Simulation summary

Rb2TlFeO4 [I-4]
functional: PBEsol
remark: not the ground state
magnetic moment per atom: 0.62 μ_B/atom

BaNiF6, (11-20) film, about 11 Å thick, with Cl for the outermost F
functional: r2SCAN
magnetic moment per atom: 0.12 μ_B/atom

chromium aluminum carbide [R3̄m], (112̄0) surface plane, 8.4 Å film
functional: r2SCAN
magnetic moment per atom: 0.74 μ_B/atom

Ca2Fe2P2CN [Imma]
functional: r2SCAN+rVV10
magnetic moment per atom: 0.36 μ_B/atom

Co4Pd [P-3m1]
functional: BEEF-vdW
magnetic moment per atom: 1.40 μ_B/atom

NiAu₂ [C2/m], (0 0 1) surface plane, 6.7 Å film
functional: LDA
magnetic moment per atom: 0.11 μ_B/atom

Ti₆IrCo [I4/mmm], (1 0 0) surface plane, 10.6 Å film
functional: r2SCAN
remark: doubtful
magnetic moment per atom: 0.01 μ_B/atom

MoCo₈ [I4/mmm], (0 0 1) surface plane, 3.5 Å film
functional: HSE06
magnetic moment per atom: 1.81 μ_B/atom

NpRu₂Si₂ [I4/mmm]
functional: PBEsol+SOC
magnetic moment per atom: 0.57 μ_B/atom

rhombohedral holmium oxyfluoride
functional: HSE06
magnetic moment per atom: 1.33 μ_B/atom

MnAsS₄ [C2/m]
functional: LDA
magnetic moment per atom: 0.34 μ_B/atom

double perovskite Ca₂NiWO₆, (0 1 0) surface plane, 11.0 Å film
functional: HLE16
magnetic moment per atom: 0.20 μ_B/atom